At the Boltzmann equation in PET-MAD, on a structure that the potential relaxed and DFT didn't level, LuSeF (P4/nmm) (temperature: 300) shows a relative coherence contribution to the lattice thermal conductivity at 300 K (BTE, machine-learned potential) of 6 %, a MLIP-BTE ratio of four-phonon to total scattering for heat-conducting modes at T = 300 K of 8 % and a phonon mean-free-path at a normalised accumulated thermal conductivity of 0.5 at 300 K (Peierls–Boltzmann equation, ML interatomic potential) of 6.5 nm.